Calculated properties

AM05 gives a neutral V$_{Ni}$ center (11-fold site) in Ni$_{5}$As$_{2}$ (space group C2/c, #15) (28-atom supercell) a DOS within ~0.4 eV of E$_{F}$ of 0.668 states/eV per atom.

DFT-LDA predicts that the (110) surface plane of MgScRhPt (space group F$\bar{4}$3m, #216) (film thickness 8.9 Å) (remark: doubtful) has a DOS within ~0.2 eV of E$_{F}$ of 0.384 states/eV per atom.